Calculations on a surface Ru atom (bonded to 6 Al and 4 Ru, and to Al of the adsorbate; level with the adsorbate-free surface's top heavy atom) beside reacted AlMe2Cl (split into C2H6Al (on Ru) and Cl (on Al and Ru)) on bare RuAl(110) (coverage 1.00 per nm²) with r²SCAN ΔSCF on r²SCAN+rVV10 geometries (remark: its lab check passed, but had no case like this; other products may be lower) yield a core-level Ru 3d5/2 binding-energy shift (relative to the substrate's own line) of -0.03 eV, an initial-state part of the Ru 3d5/2 shift (relative to the substrate's own line) of 0.01 eV and a final-state (screening) part of the Ru 3d5/2 shift (relative to the substrate's own line) of -0.04 eV.